Simulation summary

| Crystal | Symmetry | Case | Theory | Remark | ΔEf [eV per atom] |
|---|---|---|---|---|---|
| Pb3CdSe4 | I4/mmm | I4/mmm order | r2SCAN meta-GGA | - | -0.64 |
| C22H24O4 | P-1 | - | r2SCAN+rVV10 | doubtful: the cell isn't fully relaxed | -0.18 |
| Hg2MgTe3 | I4/mmm | - | r2SCAN+D3(BJ) | - | -0.36 |
| LiAgSc2Se4 | I-4 | - | DFT (PBEsol) | - | -1.16 |
| RuCo3Ni3 | R3m | - | PET-OMat-S (machine-learned potential) | - | 0.09 |
| CaFeCl5 | C2/c | - | MACE-MPA-0 (machine-learned potential) | not the ground state | -1.46 |
| AgNi8CuSn2 | P3m1 | - | r2SCAN+rVV10 | - | 0.07 |
| BaVAsO6 | P312 | - | DFT-LDA | doubtful: it includes the strain energy of another functional's geometry | -2.49 |